First-principles data

We ran DD-r²SCANH with spin-orbit coupling on tetragonal KBaTaO4 (No. 107) and found that its excess of the least direct gap over the band gap by DD-r2SCANH is 0.26 eV.